First-principles data

Crystal, System, Functional, Remark, Initial-state O 1s binding-energy shift (relative to its element's mean in the defect-free film) [eV], Initial-state O 1s binding-energy shift (relative to the same atom without the defect) [eV]
amorphous InGaZnO4 (cooled at 270 K/ps), "O atom (bonded to 1 Ga and 3 Zn; 3.86 Å from the defect) at an O vacancy holding one H (charge +1; as H on metal; the missing O was bonded to 2 In and 2 Ga; nearest metals Ga at 1.8 Å, In at 2.1 Å, Ga at 2.3 Å, In at 2.5 Å and In at 3.6 Å)", r²SCAN, "not checked against measurements; a learned potential made the glass; without the cell's charged background, about 0.2 eV higher per unit of positive charge; with the core hole its sign may differ", 0.53, 0.16